Simulation summary

When the B primary knock-on atom (PKA) in BN (hexagonal BN structure, bonded to 3 N, 192-atom cell at 0 K, at r2SCAN+rVV10's lattice, kicked along [0.82 0.18 -1 0.92], 69° from pointing at a bonded neighbour, on a line that passes 0.7 Å from the B atom 4.3 Å ahead, one trajectory after a recoil of 35.7 eV) is calculated with r2SCAN molecular dynamics, the PKA displacement magnitude Δr(t = 23.22 fs) is 3.75 Å, the PKA displacement magnitude Δr(t = 35.12 fs) is 4.15 Å, the PKA displacement magnitude Δr(t = 51.38 fs) is 4.75 Å, the PKA displacement magnitude Δr(t = 76.3 fs) is 5.33 Å, the PKA displacement magnitude Δr(t = 115.1 fs) is 5.85 Å and the PKA displacement magnitude Δr(t = 173.04 fs) is 5.78 Å. When an O atom (bonded to 1 In, 2 Ga and 1 Zn; to 1 In, 1 Ga and 1 Zn without the defect; 3.19 Å from the defect) at an O vacancy with one H 2.9 Å away (charge -1; as H on metal; the missing O was bonded to 2 Ga and 1 Zn; the metals nearest to the vacant site are In at 2.1 Å, In at 2.1 Å, Zn at 2.2 Å, Zn at 3.3 Å and Ga at 3.4 Å) in amorphous mixed oxide of indium, gallium and zinc in the atomic proportions 2:1:2 is calculated with HSE06 on r2SCAN geometries (remark: such values missed their lab check; a learned potential made the glass; it may ionize in a larger cell; metals trap two of the electrons, and in HSE06 such forms are almost never as stable as charge +1; includes a lasting rearrangement of the glass), the ¹⁷O quadrupolar coupling constant C_Q is 4.85 MHz. We ran LAK on r2SCAN geometries on a Zn atom (bonded to 4 O at 1.93 to 2.05 Å) in amorphous In-Zn-O with In:Zn = 2:1 (defect-free, quenched sample 4) (remark: such values missed their lab check; a learned potential made the glass) and found that its ⁶⁷Zn quadrupolar coupling constant C_Q is 21.4 MHz. When polar orthorhombic (Pca21) HfO₂ with Al on 3.12% of the cation sites and V on 3.12% of the cation sites (stress-free, one quasi-random Hf30AlVO64 cell, uniform polarization reversal through the tetragonal structure) is calculated with DFT (LDA) (remark: the same calculation in r2SCAN+rVV10 missed its lab check; the tetragonal structure is distorted; real films switch at far lower fields), the intrinsic coercive field from the maximum slope of the switching path, forward is 13.8 MV/cm and the intrinsic Ec from the steepest slope of the path (backward) is 14.2 MV/cm. We ran r2SCAN on r2SCAN+rVV10 geometries on the reaction C=C + NH3 → C(NH2)-CH of one molecule with one C=C bond in hydrogenated amorphous carbon (a-C:H, 36 at.% H, C₉₆H₅₄ cell) (at one 1.34 Å bond picked as typical, with the attacked C bonded to 1 H and 2 C, and the double bond's other C to 3 C at angles of 117° and 126° to the bond) (remark: not checked against measurements; the glass is a bond-switching model) and found that its relative energy ΔE of the reactant complex (free gas + empty glass = 0) is 0.91 eV. When the reaction NH3(g) → NH2* + H* (dissociative adsorption; NH2 goes to the Ga atom and H to the N atom) at two bonded surface atoms (bare Ga and bare N) on clean GaN:Si (101̄0) (one Si on the closest like outermost-layer site not bonded to the site of interest) (1.32 nm² cell) is calculated with rev-vdW-DF2//r2SCAN+rVV10 (remark: not checked against measurements), the ΔE_rxn from the separated reactants to the product is -1.91 eV. When a C atom (bonded to H, 2 C and Hf; one of 10 alike) of intact adsorbed HfCp2Cl2 on HfO₂(1̄11) (monoclinic, hydroxylated, 2.3 terminal OH nm⁻² + 2.3 bridging OH nm⁻²) (coverage 0.76 per nm²) is calculated with r2SCAN+rVV10, the internuclear distance of the carbon-hydrogen bond is 1.08 Å, the minimum C–C bond length is 1.41 Å, the d_max(C–C) is 1.42 Å, the internuclear distance of the carbon-hafnium bond is 2.52 Å and the z − z(top heavy atom of the adsorbate-free surface) is 3.1 Å. We ran rev-vdW-DF2 on the band of the C-H stretch of CH bonded to two C and O (one mode per cell) at the reacting site after the step O-AlMe(OiPr)* + H2O → O-Al(OH)(OiPr)* + CH4 (earlier: AlMe2(OiPr) monomer binds at O-H and loses Me as CH4) on amorphous InGaZnO4 with 6.9 OH per nm² (1.2 nm² cell) (remark: one small patch, and a learned potential made the glass; the product may have lower forms) and found that its mean bond distance of the stretching bonds is 1.105 Å. When an O dangling bond (backed by one Si) with added CH3 near the interface of SiO2 on Si0.75Ge0.25(001) strained to Si (5.4 Å into the amorphous SiO2 from interface 1) is calculated with HISS (remark: one site in one model; shallow levels aren't counted; a lower structure may be missing), the charge state with the lowest formation energy at every Fermi level in the Si₀.₇₅Ge₀.₂₅ gap is 0.00 e. We ran DFT-r2SCAN on diffusion of silicon in bulk aluminum (remark: this method missed its lab check) and found that its Si–V pair migration energy (Al sites) is 0.69 eV. When the gas-phase dissociative electron attachment e⁻ + TeH(NEt2) → TeH⁻ + NEt2 is calculated with r2SCAN-D4//ωB97X-D3(BJ) (remark: not checked against measurements), the 0 K thermochemical limit for the reaction is -0.59 eV. We ran r2SCAN ΔSCF on a Mg_Si-Zr_Si pair in alpha-quartz SiO₂ (charge -2, atom: Zr with 4 O at 1.84 to 2.00 Å, part of the defect) (remark: such values missed their lab check, which had only other elements) and found that its Zr 3d core-level binding energy shift relative to substitutional Zr on the Si site in charge state 0 is -2.54 eV, its initial-state contribution to the Zr 3d core-level shift relative to substitutional Zr on the Si site in charge state 0 is -2.57 eV and its final-state screening term in ΔEB(Zr 3d) relative to Zr_Si(q = 0) is 0.03 eV. We ran DFT-r2SCAN on Nb_Ti in a-Ti₄₂Si₈N₅₀ (mean over sites) (remark: not checked against measurements; a learned potential made the glass; sites were chosen for an easy hop of the host's atom) and found that its binding energy with an adjacent titanium vacancy, positive when binding is favorable is -0.03 eV and its barrier to jump into a neighbouring Ti vacancy is 1.28 eV. We ran spin-polarized r2SCAN+rVV10 on geometries relaxed without spin on a polar Pca2_1 Hf₀.₅Zr₀.₅O₂(001) slab between the Ta faces of two TaN(111) electrodes shorted together (8 cation planes thick, ordered alloy, rock-salt TaN strained to fit the film, abrupt single-domain model, polarization counted from cubic fluorite, with 1/2 O removed and 1/2 F added for each outermost cation at its top interface, polarized away from the top interface) (remark: not checked against measurements; an electrode reconstructed in the reference capacitor; includes any change in the interface's reconstruction) and found that its energy change from the stoichiometric interface (relative to O2 and F2 at 0 K, uncorrected) is 0.83 eV per O replaced. When Sr-substituted rocksalt CaO (8 Sr_Ca per 16-f.u. cell) (one quasi-random cell, stress-free, space group P1, pseudocubic axes a ≤ b ≤ c, single domain at 0 K and fixed strain) is calculated with DFT-PBEsol (remark: not checked against measurements), the effective dielectric constant along the a axis over a ±1 MV/cm field range is 23.0, the dielectric polarisation induced along a by a 1 MV cm⁻¹ field in the lower-permittivity sense is 1.94 μC/cm2, the stored energy density ∫E dP from 0 to 1 MV/cm along a, in the stiffer sense is 0.97 J/cm³, the electric-field-induced polarisation at 1 MV/cm along the softer of the ±a directions is 1.95 μC/cm2 and the energy storage density (ESD) at 1 MV/cm in the softer of the ±a directions is 0.97 J/cm³. We ran HSE06+D3(BJ) on Hf_Mo near the interface of monolayer MoS₂ capped with amorphous HfO₂ (3.0 Å into the monolayer MoS2 from interface 2, at a site bonded to 6 S) (remark: one site in one model) and found that its integrated spin density in charge state +1 is 1 μB, its nearest-neighbour distance of the Hf atom (Hf–S), q = +1 is 2.480 Å, its IAO charge of the Hf atom, charge state +1 is 0.47 e and its highest Hirshfeld atomic spin density, on Mo, q = +1 is 0.35 μB. When a P vacancy near the interface of Al2O3 on In-terminated InP(001) (4.9 Å into the InP from interface 2, the lower cation-terminated (001) face of InP against Al2O3, at a site bonded to 4 In) is calculated with DFT-r2SCAN (remark: one site in one model; the same calculation in HSE06 missed its lab check), the U_eff (q = +2) is -0.65 eV, the U_eff (q = +1) is 1.13 eV, the U_eff (q = 0) is -0.14 eV and the U_eff (q = -1) is 0.77 eV. We ran r2SCAN ΔSCF on r2SCAN+rVV10 geometries on an O atom (bonded to H and C; donating an H bond to N) of intact adsorbed hexafluoroacetylacetone (enol) on bare AlN (101̄0) substrate (coverage 1.08 per nm²) (remark: its lab check passed, but had no case like this; at best metastable, as a reacted form is lower) and found that its EB(O 1s) (adsorbate-free surface E_vac = 0, calibrated to one experimental line) is 537.17 eV. We ran RPBE//rev-vdW-DF2 on the reaction Ir(MeCp)(chd)* → Ir(cyclo[C(CH2)CHCHCHCH])(chd)* + H* on Ir(211) precovered with 5.5 H per nm² (1.82 nm² cell, chd: 1,3-cyclohexadiene) and found that its TS energy vs. gas-phase reactant is 0.36 eV. We ran RPBE//rev-vdW-DF2 on the reaction W((CH3)3CN)2(N(CH3)2)2(g) + CH3OH(g) → W(s) + HN(CH3)2(g) + CH3NCH2(g) + 2 CH3CN(g) + CO(g) + 4 CH4(g) (remark: this method missed its lab check, putting depositions too far uphill) and found that its ΔE_elec of reaction is 1.31 eV, its ΔG at 200 °C with each gas at 1 bar is -4.32 eV, its ΔG at 300 °C with each gas at 1 bar is -5.36 eV and its ΔG at 400 °C with each gas at 1 bar is -6.39 eV. When the reaction HfI4* + Si* → HfI3* + SiI* on Si-terminated HfSi(210) (axes b < c < a) is calculated with rev-vdW-DF2, the Hf-I separation at the saddle point for the dissociating bond is 3.62 Å, the I-Si bond length in the transition state (forming bond) is 3.22 Å, the imaginary frequency of the transition state (magnitude, rigid slab) is 51 cm-1, the Q_ads^TS (Bader, net) is -0.96 e and the ZPE difference between transition state and initial state is 0.00 eV. We ran LAK + Landauer transport on the Σ3 (111) symmetric tilt grain boundary about the [11̄0] axis in CsCl-type NiAl, with Ag substituting for Ni (3.52 solute atoms per nm²) (remark: the same calculation in r2SCAN missed its lab check on pure metals' clean boundaries; may not be converged) and found that its impurity-induced excess boundary resistance (resistance × area) is 0.162 fΩ m², its AR is 0.879 fΩ m², its mean electron reflectance is 48.7 % and its areal Landauer conductance is 0.5537 ×10¹⁵ S/m². When the gas-phase reaction Ru(dmpd)2 + SiH(NH2)3 → RuH(dmpd) + Si(NH2)3(CH(C(CH2)(CH3))2) (second reactant: a molecular model of a hydride on nitride; surface modeled: silicon nitride; dmpd: 2,4-dimethylpentadienyl) is calculated with transition-state theory with Eckart tunneling on PBE0-D3(BJ)//ωB97X-D3(BJ) (remark: not checked against measurements; another of the model's groups binds in the highest saddle, which may lie too low), the log₁₀[k∞(100 °C)/(cm³ molec⁻¹ s⁻¹)] is -40.1, the log₁₀[k∞(200 °C)/(cm³ molec⁻¹ s⁻¹)] is -33.6, the log₁₀[k∞(300 °C)/(cm³ molec⁻¹ s⁻¹)] is -30.4 and the log₁₀[k∞(400 °C)/(cm³ molec⁻¹ s⁻¹)] is -28.2. When zinc and tungsten co-doped ZrO₂, antipolar orthorhombic phase (Pbca), at 3.12% and 3.12% of cation sites, respectively (stress-free, one quasi-random Zr30ZnWO64 cell) is calculated with DFT-r2SCAN (remark: not checked against measurements), the energy referenced to the polar Pca21 structure is -8.2 meV per formula unit.